Computed values

According to PET-OMat-S (machine-learned potential), CdZnTe2 (P3m1, trigonal) (under biaxial strain of -1.6% in the (0001) plane) has a strain energy per atom of 4.241 meV per atom and a mean in-plane stress σ_∥ (positive = tensile) of -1.307 GPa. According to PET-MAD-S 1.6 (machine-learned potential), ScIn3N4 (Pm-3m, cubic) (-2.4% strain applied along the [111] axis) has a strain energy per atom of 7.280 meV per atom and a σ (uniaxial, tension positive) of -7.827 GPa.